## oxygen vacancy in amorphous In–Ga–Zn–O (In:Ga:Zn = 2:1:2), Fermi level at the conduction band edge, relative to ½O2
HSE06 (relaxed in HSE06) results
remark: a learned potential made the glass; not checked against measurements
standard deviation over samples of the formation energy at the most stable site (charge +2): 0.20 eV